At the HSE06-D3(BJ)//r2SCAN+rVV10 level, the reaction O-H* + Ti(NMe2)4 → O-Ti(NMe2)3* + HNMe2 (first ligand exchange) on GaN(0001) with OH on 75% and H₂O on 25% of the top-layer Ga atoms (1.05 nm² cell) (remark: not checked against measurements; includes a rearrangement after desorption; other bonds change too; the polar slab has an unscreened field) shows an energy needed to release the adsorbed product into the gas phase of -1.12 eV.

At the HSE06-D3(BJ)//r2SCAN+rVV10 with a ωB97M-V cluster correction level, the etch step (*N)SiF3 + HF(g) → *NH + SiF4(g) (HF breaking the last Si-N back bond, with a neighbouring group of the surface as the proton's relay; once the site has reacted with 2 HF) on (0001)-oriented β-Si₃N₄ covered by OH and NH species at respective areal densities of 6.0 and 6.0 per nm² (1.50 nm² cell) (remark: not checked against measurements; a better way to the gas may need less; the surface is metastable, as it has a lower form) shows an energy required to desorb the volatile reaction product of 0.40 eV.

At the rev-vdW-DF2//r2SCAN+rVV10 level, the etch step *Al + *NH + HCl(g) + H2O(g) → *Al-Cl + *NH-H + H2O(g) (HCl splitting its H-Cl bond over Al and NH, with H2O as the proton's relay) on slab of AlN(101̄0) with one OH adsorbed at each top-layer Al site and one H at each top-layer N site (0.93 nm² cell) (remark: not checked against measurements; a better way to the gas may need less; the surface is metastable, as it has a lower form) shows an energy required to desorb the volatile reaction product of 0.44 eV.

At the RPBE//r2SCAN+rVV10 level, the etch step (*O)SiF3 + HF(g) → *OH + SiF4(g) (HF breaking the last Si-O back bond, with a neighbouring group of the surface as the proton's relay; once the site has reacted with 2 HF) on α-quartz SiO2(10-10) with 7.6 vicinal silanols per nm² (1.31 nm² cell) (remark: not checked against measurements; a better way to the gas may need less; other bonds change too) shows an energy required to desorb the volatile reaction product of -0.27 eV.

According to ωB97M-V//r2SCAN+rVV10, the ligand transfer Cl* + H(Me2amd) → Me2amd* + HCl (Me2amd = N,N'-dimethylacetamidinate), which hands Me2amd to a top Hf atom (originally bonded to 4 O and 3 Cl) on chlorinated monoclinic HfO₂(1̄11) surface at a Cl coverage of 9.2 nm⁻² (1.31 nm² cell) (remark: not checked against measurements; a far lower form of the product probably exists; a surface atom is also pulled from its site; includes a rearrangement after desorption; includes the strain of a crowded layer; the product has a lower form) has an energy of the desorbed gaseous product relative to its adsorbed state of -0.15 eV.

According to r2SCAN+rVV10, the reaction Si-H* + Mn(EtCp)2 → Si-Mn(EtCp)* + EtCpH (ligand exchange on a hydrogen-ended surface) on silicon (100)-(2×1) surface, dimer dangling bonds each saturated by one H (1.18 nm² cell) (remark: not checked against measurements; the path was followed in a higher electronic state) has an energy needed to release the adsorbed product into the gas phase of 0.97 eV.

At the HSE06-D3(BJ)//r2SCAN+rVV10 with a ωB97M-V cluster correction level, the etch step (*C)3Si• + Cl2(g) → (*C)3SiCl + Cl(g) (the dangling bond taking Cl from Cl2) on 4H-SiC(0001) surface with each topmost Si atom terminated by one H atom (0.98 nm² cell) (remark: not checked against measurements; its electronic state is in doubt; on the hexagonally stacked one of this polytype's two terraces) shows an energy required to desorb the volatile reaction product of 0.16 eV.

According to r2SCAN+rVV10, the reaction O-H* + Hf(NMe2)4 → O-Hf(NMe2)3* + HNMe2 (first ligand exchange) on wurtzite ZnO(101̄0) surface, hydroxylated to 3.0 terminal OH nm⁻² and 3.0 bridging OH nm⁻², with 3.0 H₂O nm⁻² (1.34 nm² cell) (remark: not checked against measurements; includes a rearrangement after desorption) has an energy needed to release the adsorbed product into the gas phase of 0.09 eV.

According to rev-vdW-DF2//r2SCAN+rVV10, the etch step (*Ge)(*GeH)GeF2 + HF(g) + HF(g) → (*Ge)GeF3 + *GeH2 + HF(g) (HF breaking the Ge-Ge chain bond, with a second HF as the proton's relay; once the site has reacted with 1 HF) on H/Ge(110) at a coverage of one H on every top-layer Ge atom (1.36 nm² cell) (remark: not checked against measurements; a better way to the gas may need less) has an energy required to desorb the volatile reaction product of 0.41 eV.

According to RPBE//r2SCAN+rVV10, the etch step *Zn + *SH + HCl(g) → *Zn-Cl + H2S(g) (HCl turning SH into H2S) on ZB ZnS(110) with H₂S at one per top Zn site, one in three dissociated to SH and H (1.22 nm² cell) (remark: not checked against measurements; includes a rearrangement after desorption; the product is barely a minimum; the reference surface relaxed to a lower form) has an energy of the desorbed gaseous product relative to its adsorbed state of -0.99 eV.

According to ωB97M-V//r2SCAN+rVV10, the etch step *Ti + *OH + HF(g) → *Ti-F + H2O(g) (HF turning OH into H2O; once the site has reacted with 1 HF) on uncovered (110) surface of TiO₂ in the rutile structure (1.15 nm² cell) (remark: not checked against measurements; a better way to the gas may need less; sensitive to the slab's thickness) has an energy of the desorbed gaseous product relative to its adsorbed state of 1.75 eV.